compound & space group & case & experiment & method & remark & phonon-limited resistivity at 300 K [μΩ cm] \\
\hline
Nb-Ir compound NbIr₇ & No. 225 & on the lattice of ZrIr7 & - & r2SCAN & - & 13 \\
LaCuSb & P63mc & on the lattice of LaPtSb & - & PBEsol & doubtful & 100 \\
Ag3Al & Pmm2 & on the lattice of Ag3In & unstrained Ag3Al (P4332): resistivity 36.4 μΩ cm (298 K, printed as conductivity) & PBEsol & doubtful: the cells may differ in a second way, such as a distortion that only some of them made, so their differences needn't come from the stated change & 9 \\
Mg-Ag-Au compound Mg₂AgAu₄ & No. 139 & - & - & PBEsol & - & 7 \\
Ag-In-Sn compound AgInSn & No. 46 & - & - & PBEsol & - & 16 \\
Sr-Mg-In-Al compound SrMg₂InAl & No. 107 & - & - & r2SCAN & - & 18 \\
NbTa2W3 & P2/m & - & - & PBEsol & - & 7 \\
SrAg2Al & R-3m & - & - & PBEsol & - & 11 \\